According to PBE, InGaScAlO6 in Cm (+1.5% uniaxial strain along [010]) has a theoretical bandgap energy of 2.10 eV.